Simulation summary

With LDA, we obtain for Zn2SSe (space group P63mc) (remark: doubtful: it includes the strain energy of another functional's geometry) an enthalpy of formation of -0.76 eV per atom. With PBEsol, we obtain for HFeSe2 (space group Pnma) an enthalpy of formation of -0.17 eV per atom. Calculations on Cs2H4AsPO8 (space group Pm) with MACE-MPA-0 (machine-learned potential) yield an enthalpy of formation of -1.77 eV per atom. Calculations on V4Ta (space group C2/m) with PET-OMAD-S (machine-learned potential) yield an enthalpy of formation of 0.04 eV per atom. Calculations on orthorhombic dicobalt silicide with PET-OMat-S (machine-learned potential) yield an enthalpy of formation of -0.46 eV per atom. In the lab, Co2Si (Pnma) shows a formation enthalpy of -27.6 kcal/mol, or -0.399 eV/atom (298 K, listed as formation energy). Calculations on PdTi3Si4 (space group Pm) with r²SCAN yield an enthalpy of formation of -0.58 eV per atom. Calculations on Bi2Ca (space group Cmcm) with r²SCAN yield an enthalpy of formation of -0.62 eV per atom. With r²SCAN, we obtain for WRe2O9 (space group P-3m1) an enthalpy of formation of -1.86 eV per atom.